Simulation summary

[r2SCAN-D4/SMD//B3LYP-D4] the aqueous cleavage of the Si-N bond of Si(OH)3-NH2 (a cluster model of silicon nitride) by water (helped by NH4⁺), 3 further explicit waters, etchant at 1 mol/L, associative path (remark: this method missed its lab check; the change with temperature is unreliable; ωB97M-V's Si-N barriers are far below those from measured etch rates): log10 of the Eyring rate per bond in s⁻¹ (80 °C, 1 mol/L of etchant) = 8.0
[RPBE] adsorbed CF on bare Rh(111), adsorbed without dissociation, 1.01/nm²: shortest bond from adsorbate C to surface Rh = 1.98 Å
[r2SCAN+rVV10] zb-GaN:Ca,Hf with Ca on 12.5% and Hf on 12.5% of cation sites, no applied stress, one SQS realization with cell contents Ga₃₆Ca₆Hf₆N₄₈: effective coordination number of N = 3.7, mean bond length of N = 1.983 Å
[RPBE] Cu₃Sn in P6₃/mmc (remark: not checked against measurements): squared Drude plasma energy (along a) = 46.5 eV², squared Drude plasma energy (along c) = 48.2 eV²
[r2SCAN meta-GGA] amorphous In-Ga-Zn-O (In:Ga:Zn = 4:2:3), O atom (bonded to 1 In and 2 Ga; 2.94 Å from the defect) at an O vacancy (charge 0; the missing O was bonded to 1 In, 1 Ga and 1 Zn; nearest metals In at 1.4 Å, Zn at 1.9 Å, Zn at 2.7 Å, Ga at 3.1 Å and In at 3.4 Å) (remark: not checked against measurements; a learned potential made the glass; with the core hole its sign may differ): initial-state O 1s binding-energy shift (relative to its element's mean in the defect-free film) = 0.24 eV, initial-state O 1s binding-energy shift (relative to the same atom without the defect) = 0.25 eV
[HSE06-D3(BJ)//r2SCAN+rVV10] amorphous HfO₂ with a surface OH concentration of 6.7 × 10¹⁴ cm⁻², etch step *Hf + *OH + HF(g) + H2O(g) → *Hf-F + H2O(g) + H2O(g) (HF turning OH into H2O, with H2O as the proton's relay), periodic surface cell, 1.19 nm² in area (remark: not checked against measurements; one patch of a glass that a learned potential made; the barrier may be largely the molecule's release from another site): activation barrier (from the adsorbed state) = 0.44 eV, transition-state energy (relative to the separated reactants) = -1.14 eV, reverse barrier (from the adsorbed products) = 0.49 eV
[a collision-limit estimate on r2SCAN-D4//PBE0-D3(BJ)] gas-phase reaction GeH2(NCMe) → GeH2 + MeCN, NCMe: acetonitrile (remark: not checked against measurements): log10 of an upper bound on the high-pressure rate constant in s⁻¹ (200 °C) = 6.9, log10 of an upper bound on the high-pressure rate constant in s⁻¹ (300 °C) = 8.5, log10 of an upper bound on the high-pressure rate constant in s⁻¹ (400 °C) = 9.6
[rev-vdW-DF2] chain-C6 adsorbed on Si-terminated TaSi2(10-12), chain-C6: a chain of bare carbon atoms (remark: this method missed its lab check): formation energy (against CH4(g) and H2(g)) = 8.78 eV